Computed values

formula; space group; system; functional; surface energy [J/m2]
Zr4Ni5Sn4 (100); P-43m; -; r2SCAN; 1.82
BaSrRhTaO6 (100); F-43m; -; r2SCAN; 1.34
Sc5Hf2Ta3Os10; I4/mmm; (001) surface; PBEsol; 3.25
MgIn2 (110); I4/mmm; -; r²SCAN+rVV10; 0.65
YInTe2 (0001); R-3m; -; r2SCAN; 0.14
KNaTa2O6 (311); Fm-3m; -; r2SCAN; 1.14
Sc3Ni6Si2 (110); Im-3m; spin-unpolarized; PBEsol; 2.00
CsPt3In4Ga2; P3m1; (0001) surface, another cut; r²SCAN+rVV10; 0.53